Calculated properties

Calculations on Fe on Zn's site in CsTbZnSe3 [Cmcm] with r²SCAN+rVV10 with HSE06 band edges yield an emission FWHM at 300 K for hole capture in charge state -1 of 0.34 eV.